DFT results

compound  system  functional  remark  minimum Ni–Si bond length [angstrom]  d_max(Ni–Si) [angstrom]  Ni–C bond length to the adsorbate [angstrom]  d(Ni–Ni) to the adsorbate [angstrom]
bare, unpassivated NiSi(010) (space group No. 62, Pnma setting, b shortest)  surface Ni atom (bonded to 4 Si, and to C and Ni of the adsorbate; 0.3 Å above the adsorbate-free surface's top heavy atom) beside reacted Ni(CO)4 (split into C3NiO3 (on Ni and Si) and CO (on Ni)), adsorption density 0.89 nm⁻²  r²SCAN+rVV10  the thin slab distorts; the surface is metastable, as it has a lower form; other products may be lower  2.30  2.35  1.86  2.43